Crystal; expt.; Method; Remark; Result
cubic ScSb(100) on top of monoclinic NdSe2(100); -; r2SCAN+rVV10; this method failed a lab check: work of separation; work of separation 1.39 J/m²
trigonal Ge2As2Te5(0001) on top of ferroelectric orthorhombic HfO2(100); -; r2SCAN+rVV10; -; "work of separation 0.38 J/m²; shortest distance across 3.08 Å; interface dipole -0.46 eV"
Sr–AlN(000-1) interface; -; DFT (r2SCAN); -; interface energy 1.24 J/m²
film of tetragonal Ni2B(101) on trigonal BaMg2As2(0001); -; r2SCAN+rVV10 with HSE06 band edges; this method failed a lab check: a barrier's change between two metals on one substrate; "electron barrier 0.58 eV; hole barrier 0.99 eV"
Pm-3m RuAl(110) on P-3m1 Hf2N2S(01-11); -; r2SCAN+rVV10 with HSE06 band edges; this method failed a lab check: a barrier's change between two metals on one substrate; "electron barrier 0.31 eV; hole barrier 1.44 eV"
Co(0001) on C(001) (diamond structure); Co on C (graphite): work of adhesion 3.2 J/m² (1773 K, liquid metal, contact angle); r2SCAN+rVV10; this method failed its lab check; "work of separation 3.70 J/m²; work of adhesion (at most twice the metal's surface energy) 3.70 J/m²; contact angle 63 degrees"
WSi2–AlN(10-10) interface; -; DFT (r2SCAN); -; interface energy 2.70 J/m²
film of orthorhombic TiSi(110) on monoclinic Al2Ge2O7(100); -; r2SCAN+rVV10 with HSE06 band edges; this method failed a lab check: a barrier's change between two metals on one substrate; "electron barrier 1.39 eV; hole barrier 4.27 eV"